Calculated properties

h-BN (P63/mmc), Be on B's site next to Si on B's site, at the measured lattice, charge +1, spin 1/2, about C1 symmetry, nucleus: Si with 4 N at 1.63 to 1.99 Å, part of the defect, 4.06 Å from the atom with the most spin | r²SCAN on HSE06 geometries | net spin on the atom (in its Voronoi cell) 0.000 electrons
short-circuited Ir/PbZr$_{0.5}$Ti$_{0.5}$O$_{3}$/Ir heterostructure (tetragonal P4mm film, all layers (001)-oriented), 17 cation planes thick, ending in PbO, ordered alloy, fcc Ir strained to fit the film, abrupt single-domain model, at the interface that the polarization points toward | r²SCAN+rVV10 (remark: not checked against measurements) | distance from the film's outermost cations to the electrode's first plane 2.64 Å | buckling of the electrode's first plane 0.09 Å | Bader charge of the nearer half of the electrode -1.43 e/nm² | mean Bader charge of the film's outermost O -1.21 e | greatest height of the film's O beyond its outermost cations -0.29 Å
MoOCl$_{4}$(ads) → MoOCl$_{3}$(ads) + Cl(ads) on Si-terminated tetragonal MoSi$_{2}$(112), CH$_{3}$-precovered at 6.5 nm⁻², 1.24 nm² surface supercell | harmonic transition-state theory on r²SCAN+rVV10//rev-vdW-DF2 (remark: the same calculation in rev-vdW-DF2 missed its lab check on clean surfaces' barriers; the surface itself rearranges; the layer rearranges into a higher form than its reference, and a lower one may exist; an adsorbed state may be short-lived; the layer has a lower arrangement that the search missed; the barrier may be too high, as the path starts above the reactants' lowest state; may include a further rebuilding of the surface; may be too fast, as any rise to the separated fragments isn't counted) | log10 of the forward rate constant in s⁻¹ (200 °C) 5.8 | log10 of the forward rate constant in s⁻¹ (300 °C) 6.9 | log10 of the forward rate constant in s⁻¹ (400 °C) 7.8
HCOOH* dissociation to CHOH* + O* on CO/Ir(211) with 9.1 CO species/nm², 1.09 nm² surface supercell | harmonic transition-state theory on rev-vdW-DF2 (remark: this method missed its lab check on clean surfaces' barriers; the barrier may be too high, as the path starts above the reactants' lowest state) | log10 of the forward rate constant in s⁻¹ (200 °C) -2.3 | log10 of the forward rate constant in s⁻¹ (300 °C) 0.3 | log10 of the forward rate constant in s⁻¹ (400 °C) 2.1 | log10 of the backward rate constant in s⁻¹ (300 °C, per site at unit coverages) 8.6 | log10 of the reaction probability per collision from the gas (300 °C, if the layer doesn't block it) -12.6
the gas-phase reaction MoCp2 + Si(NH2)(OSiH3)3 → MoH(NHSi(OSiH3)3)Cp2, second reactant: a molecular model of an amino group on oxide; surface modeled: silicon oxynitride | ωB97X-D3(BJ) | activation entropy at 298 K and 1 bar (from separated reactants, singlet path) -238.6 J/(mol K) | zero-point contribution to the activation enthalpy (from separated reactants, singlet path) 3.6 kJ/mol
clean (100) surface of CoO, reaction CoCl2(NH3)* + 2 H* (on O) → Co vacancy holding 2 H + CoCl2(NH3)(g) at a top Co atom (originally bonded to 5 O), surface unit cell of 1.42 nm² | r²SCAN+rVV10 (remark: not checked against measurements; a structure isn't fully relaxed) | desorption energy of the etch product 2.96 eV
O vacancy with added S near the amorphous La$_{2}$O$_{3}$/amorphous SiO$_{2}$ interface, in the amorphous La$_{2}$O$_{3}$, 1.8 Å away from interface 1 | HSE06 (remark: one site in one model; the defect moves or rebonds away from this site; its depth differs with its charge) | net spin moment (charge state +3) 1 μB | length of the S atom's shortest bond, to O (charge state +3) 1.580 Å | intrinsic atomic orbital (IAO) charge of the S atom (charge state +3) 0.39 e | largest Hirshfeld spin of one atom, on S (charge state +3) 0.59 μB
anatase titanium dioxide (I4$_{1}$/amd), Co-for-Ti substitution, charge +2, spin 3/2, about C1 symmetry, nucleus: O with 3 Ti at 1.91 to 2.00 Å, 4.21 Å from the atom with the most spin, mean of 2 alike | PBEsol on HSE06 geometries (remark: a lower, rearranged state exists; another electronic state than HSE06's) | isotropic ¹⁷O hyperfine coupling a -1.66 MHz | axial ¹⁷O hyperfine coupling b (A∥ = a + 2b) -2.26 MHz | net spin on the atom (in its Voronoi cell) 0.042 electrons